Simulation summary

WMoSSe3 (space group Pmn2_1), +1% biaxial strain in the (010) plane by GFN1-xTB (tight binding) → average electron effective mass 0.79 m_e
LiBiZr2O6 (space group P4/mmm) by optB88-vdW → average electron effective mass 0.46 m_e